DFT results

r²SCAN gives tetragonal Mo₅SiB₂ (molybdenum borosilicide) [I4/mcm] (after r2SCAN structural relaxation) an average Fermi velocity of 4.68 ×10⁵ m/s.

r²SCAN gives an O atom (bonded to 1 In and 2 Ga; to 1 In, 2 Ga and 1 Zn without the defect; 2.85 Å from the defect) at an O vacancy holding one H (charge -1; as H on metal; the missing O was bonded to 1 In, 1 Ga and 2 Zn; nearest metals Ga at 2.0 Å, In at 2.1 Å, Zn at 2.3 Å, Zn at 2.4 Å and In at 3.6 Å) in amorphous InGaZnO4 (remark: not checked against measurements; a learned potential made the glass; it may ionize in a larger cell; metals trap two of the electrons, and in HSE06 such forms are almost never as stable as charge +1; without the cell's charged background, about 0.2 eV higher per unit of positive charge; with the core hole its sign may differ) an initial-state contribution to the O 1s binding energy shift from the average over O atoms in the defect-free film of 0.15 eV and an initial-state contribution to the O 1s binding energy shift, referenced to the same atom with no defect present of -0.25 eV.

PBE0-D3(BJ) predicts that the gas-phase reaction B(NiPr2)3 → B(NiPr2)2 + NiPr2 has a reactant B-N distance to the leaving group of 1.448 angstrom, an overall Wiberg-Mayer bond order between the leaving ligand and the rest of the complex of 1.11, an inverse compliance constant of the breaking bond of 489 N/m, a QTAIM charge of the leaving ligand in the reactant of -0.74 e and an electronic dissociation energy with fragments kept at their geometries in the reactant of 487 kJ mol⁻¹.

HSE06 predicts that substitutional Y on the Hf site (Y_Hf) in monoclinic hafnium dioxide [P2₁/c] (charge +1, spin 1, about C1 symmetry, nucleus: O with 3 Hf at 2.04 to 2.16 Å, 2.7 Å from the atom with the most spin) (remark: a lower, rearranged state exists) has a Np↑ − Np↓ in the atom's PAW sphere of 0.066 electrons.

HSE06 predicts that a vacancy of Mo beside an adatom of H in free-standing monolayer 2H-MoS₂ (remark: such sites, shapes and spins missed their lab check) has a net spin magnetic moment (q = -2) of 1 μB, a H–S bond length to the nearest neighbor (q = -2) of 1.35 angstrom, a height of hydrogen above the surface atomic plane of the 2D layer (charge state -2) of 1.06 angstrom and a Bader (QTAIM) charge of the H atom, q = -2 of -0.02 e.

PBE0-D3(BJ)//ωB97X-D3(BJ) predicts that gaseous ZrCl3(NSi2H6) (name: trichloro(disilylamido)zirconium) (remark: not checked against measurements) has an ionisation energy (vertical) of 9.99 eV, an AIE of 9.34 eV, a vertical electron affinity (VEA) of 0.73 eV, an EA_ad of 1.37 eV and an anion vertical electron detachment energy (VEDE) of 2.05 eV.

transition-state theory on ωB97M-V//r2SCAN+rVV10 gives the reaction [C11H19O2]* + Ru(tmm)(CO)3 → [C11H19O2]Ru(tmm)(CO)2* + CO (Ru(tmm)(CO)3 = tricarbonyl(trimethylenemethane)ruthenium) at a full inhibitor layer of 2,2,6,6-tetramethyl-3,5-heptanedione (enol) (bound by Hthd + OH* → C11H19O2* + H2O; 1.4 per nm²) on amorphous SiO₂ with 4.1 OH/nm² (lateral cell area 1.45 nm², under 10 Pa of gas) (remark: not checked against measurements; an unconfirmed saddle; one patch of a glass that a learned potential made; the reference layer relaxed to a lower form; the slab has a lower form; with estimated vibrations) a log10(k/s⁻¹) from the adsorbed state at 250 °C of -10.5.

LAK on r2SCAN geometries gives an O atom (bonded to 1 In and 2 Ga at 1.91 to 2.14 Å) in amorphous 4:2:3 indium-gallium-zinc oxide (undefected host, quenched structure no. 5) (remark: such values missed their lab check; a learned potential made the glass) a ¹⁷O C_Q of 3.59 MHz.

r²SCAN predicts that N-doped amorphous In-Ga-O (one N_O, In:Ga = 1:5) (net defect charge 0, nitrogen forming bonds of 1.90 and 1.90 Å to gallium and 2.19 Å to indium) (remark: a learned potential made the glass) has a net charge on that N (Bader partitioning) of -1.16 e.

ωB97X-D3(BJ) predicts that gaseous Sb(NH2)2⁺ (singlet, cation of: diamidoantimony) has a Hirshfeld charge q(Sb) of 0.85 e and a Hirshfeld charge on each NH2 ligand of 0.08 e.

r2SCAN + Boltzmann transport with a constant mean free path gives tetragonal Zr₂Ag [I4/mmm] (after r2SCAN structural relaxation) (remark: this method missed its lab check; the mean Hall coefficient's sign depends on the scattering that is assumed; the bands' parts of the mean Hall coefficient nearly cancel, so unequal scattering could change even its sign) an ordinary Hall coefficient for B ∥ a and ωcτ ≪ 1 at 295 K (RH < 0 for electrons) of 0.338 ×10⁻¹⁰ m³/C, an ordinary part of the weak-field Hall coefficient at 295 K for H//c (RH < 0 if electron-like) of -2.27 ×10⁻¹⁰ m³/C and an ordinary Hall coefficient R0 in the weak-field limit at 295 K, averaged over directions (negative for electron-like carriers) of -0.529 ×10⁻¹⁰ m³/C.

ωB97X-D3(BJ) gives gaseous IrFCl3 (name: trichlorofluoroiridium) a lowest Hirshfeld spin population on a single Cl atom of 0.28 and a highest Hirshfeld spin population among the chlorine atoms of 0.30.

r2SCAN+rVV10 gives (diisopropylamino)silane adsorbed on a full inhibitor layer of aniline (bound by aniline → C6H6N* + ½ H2; 2.0 per nm²), less one molecule per cell, on pristine W(110) (1.48 nm² supercell) (remark: not checked against measurements) a molecular adsorption energy, E(surface + molecule) − E(surface) − E(molecule) of -3.73 eV.

r2SCAN+rVV10//rev-vdW-DF2 gives the reaction Al(N(CH3)2)2(Cp)* → Al(N(CH3)2)(Cp)* + N(CH3)2* on Al-terminated Al3Ta(110) (remark: the same calculation in rev-vdW-DF2 missed its lab check) an Ea from the adsorbed reactant of 0.65 eV and an ETS − E(gas-phase reactant) of -2.59 eV.

rev-vdW-DF2 gives a cyclo[CCCH₂CHCHCHCHCH] adsorbate on IrSi(011) with Si termination (axes b < a < c) (remark: this method missed its lab check) a formation energy relative to CH₄(g) and H₂(g) of 8.80 eV.

rev-vdW-DF2 gives Rh(211) with adsorbed CF₂O (remark: this method missed its lab check on binding energies; some starts fell apart, so it may be short-lived) a free energy of adsorption with harmonic vibrational contributions at 200 °C and 10 Pa of 0.41 eV, a free energy of adsorption with harmonic vibrational contributions at 300 °C and 10 Pa of 0.67 eV and a free energy of adsorption with harmonic vibrational contributions at 400 °C and 10 Pa of 0.93 eV.